With r2SCAN+D4, we obtain for silicon(IV) selenide in C222_1 a lowest optical phonon frequency at Γ (imaginary shown as negative) of -31.06 cm^-1, a mean electronic dielectric constant ε_∞ of 6.015 and a polarization-averaged long-wavelength refractive index of 2.453.
With PET-OMat-S (machine-learned potential), we obtain for V3Mo5 in P4/mmm a mean atomic volume of 14.8 Å^3/atom.
Calculations on BeZnTe2 in P3m1 with HSE06 yield a computed minimum vertical band gap of 2.761 eV.
Calculations on Ta3WCo2 in Fmm2 (-1.5% biaxial strain in the (001) plane) with HSE06 yield a DOS within ~0.2 eV of E_F of 0.626 states/eV per atom, an energy relative to the unstrained structure of 6.687 meV atom⁻¹ and an average in-plane stress (σ_xx + σ_yy)/2 (tensile > 0) of -4.919 GPa.
With MVS, we obtain for CuHg2GaSe4 in I-42m an orientationally averaged effective hole mass (harmonic average) of 0.267 mₑ.
Calculations on Ta2CoRu5 in I4/mmm with WC yield a DOS within ~0.2 eV of E_F of 1.113 states/eV per atom.
With LDA, we obtain for CaMg2P2 in P-3m1 a formation enthalpy of -1.02 eV per atom.
With SCAN, we obtain for Zr4BN3 in Pm-3m a DOS within ~0.2 eV of E_F of 0.310 states/eV per atom.